First-principles data

formula, symmetry, system, theory, remark, result, expt.
Ru3Ir5, Amm2, "neutral vacant Ru site (VRu) (site 1 of 3), 32-atom simulation cell", r2SCAN, -, D(E) averaged from about 0.4 eV below to about 0.4 eV above E_F 0.957 states/eV per atom, -
PdNi2(101) surface, I4/mmm, t_film = 7.7 Å, LDA, -, net spin moment 0.58 μ_B/atom, -
zinc-blende Si0.5Ge0.5(110) surface, F-43m, "11.9 Å slab, dangling bonds saturated with H", PBEsol, doubtful: it includes the strain energy of another functional's geometry, surface formation energy with respect to the bulk and H2 molecules 0.254 J/m^2, -
Hf2ZrTa3N6, P3m1, -, r2SCAN, -, unit-cell parameter a 3.039 angstrom; unit cell dimension c 16.67 angstrom, -
LaAlTa2O8, Cm, -, revPBE, doubtful: it includes the strain energy of another functional's geometry, formation energy per atom -2.71 eV per atom, -
Ga2NP(11-20) surface, R3m, t_film = 3.5 Å, PBEsol, -, surface energy γ 0.48 J/m^2, -
C54-TiSi2(001) surface, -, t_film = 8.5 Å, PBEsol, -, E_vac − E_F 3.78 eV, TiSi2 (Fddd): work function = 3.95 eV
ordered BiSbS1.5Te1.5, -, "substitutional Sn impurity at the Bi site (SnBi) in a sheet, site fraction 1/4", HSEsol, doubtful, total spin moment per cell 0.499 μB; largest local magnetic moment (spin contribution) 0.092 μB, -